First-principles data

compound; symmetry; theory; average high-frequency dielectric constant; mean long-wavelength refractive index
CsRbCdCa2O4; Cm; r2SCAN+D4; 3.499; 1.871